Calculated properties

compound & symmetry & system & method & remark & activation energy for net-transport (non-tracer) diffusion of Al in the basal plane at 300 °C [eV] & log10[D_Al (cm² s⁻¹)] for net mass transport, not tracer diffusion, at 100 °C, ⊥ c & log10[D_Al (cm² s⁻¹)] for net mass transport, not tracer diffusion, at 300 °C, ⊥ c & log10[D_Al (cm² s⁻¹)] for net mass transport, not tracer diffusion, at 400 °C, ⊥ c & basal-plane Arrhenius prefactor of the net-transport diffusivity of Al, not tracer [cm²/s] & activation volume of the non-tracer, net-transport diffusivity of Al within the ab plane [atomic volumes] \\
\hline
Al3Y & P63/mmc & 0.2 at.% excess Al & r2SCAN + transition-state theory with r2SCAN vibrations & this method missed its lab check on diffusion in compounds; a lower path may exist & 3.07 & -41.3 & -26.8 & -22.8 & 2 & 0.33 \\